Simulation summary

[r2SCAN] HfZrO4 (space group Pc), C on O's site, polar orthorhombic phase, Hf and Zr in alternate (001) planes, charge +2, on the O site with 2 Hf at 2.12 to 2.24 Å and 2 Zr at 2.15 to 2.26 Å (remark: such values missed their lab check): O 1s binding energy shift relative to defect-free bulk in the initial-state approximation (single atom 3.0 Å from the defect centre) = 0.59 eV, O 1s binding energy shift relative to defect-free bulk in the initial-state approximation (single atom 3.1 Å from the defect centre) = 0.23 eV, O 1s binding energy shift relative to defect-free bulk in the initial-state approximation (single atom 3.5 Å from the defect centre) = 0.40 eV, O 1s binding energy shift relative to defect-free bulk in the initial-state approximation (single atom 3.8 Å from the defect centre) = 0.22 eV, O 1s binding energy shift relative to defect-free bulk in the initial-state approximation (single atom 4.9 Å from the defect centre) = 0.46 eV
[HSE06 ΔSCF on r²SCAN+rVV10 geometries] bare bixbyite Y2O3(111), O atom (in ClMoO2; bonded to Mo, and to Y of the surface) of reacted MoO2Cl2 (split into ClMoO2 (on O and Y) and Cl (on Y)), coverage 0.52 per nm² (remark: its lab check passed, but had no case like this; other products may be lower; less sure, as electrons probably drifted into a level that the hole pulls down): BE(O 1s) relative to E_vac of the surface prior to adsorption (single-line experimental calibration) = 534.96 eV, O 1s chemical shift referenced to the substrate's own O 1s line = 1.21 eV
[r2SCAN] wurtzite Al₀.₆₇Sc₀.₃₃N alloyed with Y at 16.7% of the cation sites, stress-free, one quasi-random Al24Sc16Y8N48 cell: ε11^S (static, ⊥ c) = 10.68, ε∥(0) for E ∥ c at fixed strain = 15.66
[HSE06-D3(BJ)//r²SCAN+rVV10 with a CCSD(T) cluster correction] β-Si₃N₄(0001) (NH₂: 6.0/nm², NH: 6.0/nm²), reaction N-H* + SiH2I2 → N-SiHI2* + H2 (first ligand exchange), 1.50 nm² cell (remark: r2SCAN+rVV10 missed its lab check on barriers): Ea (from the adsorbed state) = 1.63 eV, ΔE‡ relative to separated reactants = 0.87 eV, back-reaction barrier from the surface-bound products = 2.18 eV, overall ΔE‡ including the desorption step (greatest rise from any state to any that follows it) = 1.63 eV